Q: What does MACE-MPA-0 (machine-learned potential) give for Mn2Fe4AlIn5 in I4/mmm?
A: The highest zone-centre vibration of the computed cell is 247.7 cm⁻¹.

Task: estimate the DFT (PBEsol) result for CdHfN2 in R-3m (+1.6% biaxial strain in the (0001) plane, other dimensions held) (remark: doubtful: two programs disagree under PBEsol).
Answer: static dielectric constant 93.9